thallium iron molybdenum oxide (TlFeMo₂O₈) in Pnma, orthorhombic, (101)-oriented surface / r²SCAN+U / ionization potential 7.1 eV
Ca₂BiO₂(AsO₄) in Cmc2₁, orthorhombic, (130)-oriented surface / r2SCAN meta-GGA / ionization potential 5.2 eV
ordered Mg₀.₂Zn₀.₈Te (120) in I4̄, tetragonal / r²SCAN+rVV10 / ionization potential 5.5 eV
calcium copper titanium oxide (CaCu₃Ti₄O₁₂) in Im3̄, cubic, (100)-oriented surface / r2SCAN meta-GGA / ionization potential 5.2 eV
zinc tantalum oxide (Zn₃Ta₂O₈) in C2/c, monoclinic, (110)-oriented surface / r2SCAN meta-GGA / ionization potential 7.5 eV
CsUNbO6 in P21/c, (100) surface / r2SCAN meta-GGA / ionization potential 5.0 eV
Mg2CdZnS4 in I-42m, (102) surface / r²SCAN+rVV10 / ionization potential 6.5 eV
In₂TeS₄ (100) in I4/m, tetragonal / r²SCAN+rVV10 / ionization potential 6.3 eV
Ag₂SnSeS₂ (100) in Cmc2₁, orthorhombic / r²SCAN+rVV10 / ionization potential 5.6 eV
Sm(OH)₃ (101̄0) in P6₃/m, hexagonal / r²SCAN+rVV10 (remark: 4f levels left out) / ionization potential 6.0 eV
NiMnF6 in R-3, (01-12) surface / r²SCAN+U / ionization potential 9.6 eV
Bi₂Ge₂S₅ (0001) in P3̄m1, trigonal / r²SCAN+D4 / ionization potential 6.0 eV
lithium copper fluoride (Li₃CuF₆) in R3̄, rhombohedral, (112̄0)-oriented surface / r2SCAN meta-GGA / ionization potential 8.0 eV
KSnO2 in P-1, (010) surface / r²SCAN+rVV10 / ionization potential 3.6 eV
InTeS in P21/c, (110) surface / r²SCAN+rVV10 / ionization potential 5.0 eV
yttrium selenide (YSe₂) in Immm, orthorhombic, (011)-oriented surface / r²SCAN+rVV10 / ionization potential 5.8 eV